DFT results

GGA-PBEsol run on NiSi2 (I4/mmm, tetragonal), aluminum-for-nickel substitution, 1-in-8 doping, with -0.75% equibiaxial strain parallel to (001) finished: average DOS within approximately ±0.4 eV of the Fermi level = 0.309 states/eV per atom
r²SCAN run on TaVAl (Imma, orthorhombic), neutral antisite tantalum on the vanadium sublattice, 36 atoms/cell finished: average DOS within approximately ±0.4 eV of the Fermi level = 0.739 states/eV per atom
r2SCAN-L run on TiFePt2 (P4/mmm), neutral Fe-on-Ti antisite, 32-atom cell (remark: doubtful) finished: average DOS within approximately ±0.4 eV of the Fermi level = 0.509 states/eV per atom, spin polarisation in the vicinity of the Fermi level = -67.21 %, total magnetic moment per cell = 20.72 μ_B, largest single-site spin moment (m_max) = 3.126 μ_B
vdW-DF2 run on Si3C2Ge (P1), P substituting for Si (site 1 of 6), 1 in 12 finished: average DOS within approximately ±0.4 eV of the Fermi level = 0.126 states/eV per atom
DFT-LDA run on La8Rh5Ag (I-4, tetragonal), iridium-for-rhodium substitution (site 2 of 2), 1 of 10 replaced finished: average DOS within approximately ±0.4 eV of the Fermi level = 0.645 states/eV per atom
LDA (VWN) run on HfVMn4 (F-43m, cubic) finished: average DOS within approximately ±0.4 eV of the Fermi level = 1.556 states/eV per atom, spin polarisation in the vicinity of the Fermi level = 12.56 %, largest single-site spin moment (m_max) = 0.715 μ_B
r²SCAN run on NiAs-type TiS, ruthenium-for-titanium substitution, 1 of 18 replaced finished: average DOS within approximately ±0.4 eV of the Fermi level = 0.665 states/eV per atom
vdW-DF3-opt2 run on Ta2W2SSe7 (P3m1), neutral Ta vacancy (site 2 of 2), 48-atom cell finished: average DOS within approximately ±0.4 eV of the Fermi level = 0.321 states/eV per atom
DFT-LDA run on Fe5Ni6Si (C2/m, monoclinic) finished: average DOS within approximately ±0.4 eV of the Fermi level = 0.791 states/eV per atom, spin polarisation in the vicinity of the Fermi level = -40.76 %, largest single-site spin moment (m_max) = 2.592 μ_B
r²SCAN run on kotulskite (PdTe), iodine-for-tellurium substitution, 1 of 16 replaced finished: average DOS within approximately ±0.4 eV of the Fermi level = 0.511 states/eV per atom
vdW-DF-cx run on Sc8CAs3S3 (R-3m, rhombohedral) finished: average DOS within approximately ±0.4 eV of the Fermi level = 0.525 states/eV per atom
GGA-PBEsol run on Y3Sc2 (R-3m, rhombohedral), neutral vacant scandium site, 35 atoms/cell finished: average DOS within approximately ±0.4 eV of the Fermi level = 1.602 states/eV per atom